a free-standing (100) film of 6 cation layers cut from rutile (P42/mnm) SnO2, 2×1 cell, with 1 × (3 O replaced by 2 N) on each face per 30 Å² cell | r2SCAN+rVV10 (remark: not checked against measurements) | average bond distance in metal layer 1 counting inward from the surface (mean of top and bottom): 2.007 Å | average bond distance in metal layer 2 counting inward from the surface (mean of top and bottom): 2.071 Å | average bond distance in metal layer 3 counting inward from the surface (mean of top and bottom): 2.063 Å